First-principles data

Crystal, Symmetry, Case, expt., Functional, Result
Ge₃Si₅, Amm2, -, -, r2SCAN meta-GGA, unit-cell parameter a 3.904 Å; cell length b 7.803 Å; unit cell dimension c 11.02 Å
Pd, Fm-3m, "Ga substituting for Pd, 1 in 27", -, DFT (PBE), unit-cell parameter a 3.936 Å; average distance from the dopant site to its 12 nearest neighbors 2.759 Å; relative change in volume per atom -0.246 %
PtCu₃Sn₄ intermetallic, P2/m, "zinc on the copper site (site 3 of 3), Zn doping level: 16.7%", -, DFT (PBE), unit-cell parameter a 5.210 Å; cell length b 4.271 Å; unit cell dimension c 7.249 Å; average distance from the dopant site to its 8 nearest neighbors 2.764 Å; relative change in volume per atom 1.871 %
lanthanum palladium germanide (LaPd₂Ge₂), I4/mmm, -, "a = 4.338, c = 10.063 Å (CeAl2Ga2 type)", DFT (PBEsol), unit-cell parameter a 4.337 Å; unit cell dimension c 10.09 Å; mass per unit volume 8.700 g/cm3; mean NN distance 2.666 Å; minimum interatomic distance 2.493 Å